First-principles data

[rev-vdW-DF2] amorphous SiO2 with 4.1 Si-CH3 per nm², band of the Si-C stretch of CH3 bonded to Si (mixed with the motion of the slab's own bonds; 4 modes per cell), supercell cross-section 1.5 nm² (remark: one small patch, and a learned potential made the glass): mean bond length ⟨r⟩ of the stretching bonds = 1.852 Å
[r2SCAN+rVV10] Si(100)-(2×1), with one H on each dimer atom, band of the antisymmetric Si-Cl stretch of Cl bonded to Si (2 modes per cell) at the reacting site after the step Si-H* + SiCl4 → Si-SiCl3* + HCl, 1.2 nm² cell (remark: the product may have lower forms): mean bond length ⟨r⟩ of the stretching bonds = 2.047 Å, Cartesian interatomic force constant along the bond = 14.6 eV/Å²